First-principles data

LiCu3TiS4 [P-43m] | DFT (r2SCAN) | ΔH_f -0.97 eV per atom